Computed values

1. MgCe2Ni2 in P4/mbm, tetragonal: r²SCAN volume 20.2 Å³/atom
2. LaHS2 in P21/m, monoclinic: optB88-vdW (remark: doubtful) harmonic average of the effective mass of holes over crystal directions 0.764 mₑ
3. Cd3Zn4S7 in Cm, monoclinic: HSE calculated maximum gap around the Fermi energy 2.637 eV, calculated electronic gap between occupied and empty levels 2.637 eV
4. Ni3Sn in I4/mmm, tetragonal, Bi_Sn, site fraction 1/8: HSE average DOS within approximately ±0.4 eV of the Fermi level 0.427 states/eV per atom